First-principles data

Crystal & Symmetry & System & Method & Remark & Result \\
\hline
Ti$_{3}$MoCo$_{2}$ & P4/mmm & (101)-oriented surface, 5.7 Å film & HISS & - & work function 3.85 eV \\
NiSiP$_{2}$ & P3m1 & (11-20)-oriented surface, 3.4 Å film & PET-OMat-S (machine-learned potential) & - & surface energy 0.88 J/m2 \\
CoPt$_{5}$ & P4/mmm & - & DFT-LDA & - & computed band gap 0.00 eV \\
Mg$_{3}$Nb$_{6}$O$_{11}$ & P-3m1 & Mg-site Mo (4-fold site), 1 in 6 & GGA-PBEsol & doubtful: the moment doesn't fit the electron count, so bands are partly filled on this k-mesh & net spin moment of the cell 2.48 μB; largest spin moment on one atom 1.135 μB \\
HfZrSi$_{2}$Se$_{8}$ & I-4 & - & HSE & - & density 6.094 g/cm³; mean distance to the nearest neighbour 2.378 Å; lattice constant a 6.144 Å; lattice constant c 13.82 Å; mean distance from Zr to its 8 nearest neighbours 2.805 Å; mean distance from Hf to its 8 nearest neighbours 2.793 Å \\
PtS2 & - & neutral S vacancy in a sheet, 36-atom cell & HSE & - & computed widest gap near the Fermi level 1.481 eV; computed gap between filled and empty levels 1.481 eV \\
BaHOI & Pnma & Ba-site Y, 1 in 8 & GGA-PBEsol & doubtful: differences from other cells or methods may come from unequal k-meshes, smearings or other settings & largest spin moment on one atom 0.172 μB \\
TiTaMnIr & - & (110)-oriented slab, about 9 Å thick, with Co for the outermost Ir & r²SCAN & doubtful & computed band gap 0.00 eV \\